compound & symmetry & case & theory & mean atomic volume [Å³ per atom] \\
\hline
HgPb$_2$S$_4$Zn & R3m & - & r2SCAN meta-GGA & 28 \\
Ru2PdNi3GeSi2 & Ama2 & at 3 GPa & r2SCAN meta-GGA & 12 \\